DFT results

Q: What does r2SCAN+U give for FrFe2Cl7 (space group Aea2, #41)?
A: The energy of formation is -1.31 eV/atom.

Q: What does r2SCAN+rVV10 give for Li2HgSiTe4 (space group I-4)?
A: The energy of formation is -0.52 eV/atom.

Q: What does DFT (r2SCAN) give for MgAl2O4 (space group R-3m, #166)?
A: The energy of formation is -3.09 eV/atom.
In the lab, MgAl2O4 (spinel, Fd-3m) shows a formation enthalpy of -552.6 kcal/mol (298.15 K, equilibrium).

Task: estimate the DFT (r2SCAN) result for Sn2Ge (space group P-1).
Answer: energy of formation 0.03 eV/atom